Computed values

With DD-RSH-CAM, we obtain for a boron-for-antimony substitution (B_Sb) in rhombohedral Sb2Te3 a nearest-neighbour B–Te distance, charge state 0 of 2.18 Å and a displacement of B from the lattice site in charge state 0 of 1.28 Å.